First-principles data

At the RPBE level, diffusion of Mn along the (10-12)[1-210] symmetric tilt GB in hcp Ru (remark: the same calculation in r2SCAN missed its lab check) shows a segregation energy from the Ru lattice interior, most stable bulk site as reference (negative = stable segregation) of -0.41 eV.